Simulation summary

rev-vdW-DF2 gives HCOOH* dissociation to CHOH* + O* on CH₂CHCH₂/Rh(111) with 3.0 CH₂CHCH₂ species/nm² (1.01 nm² cell) an O-C bond length in the transition state (breaking bond) of 2.07 Å, a modulus of the imaginary harmonic frequency of the transition structure on a rigid slab of 350 1/cm, a net adsorbate charge at the transition state from Bader analysis of -0.64 e and a ZPE difference between transition state and initial state of -0.03 eV.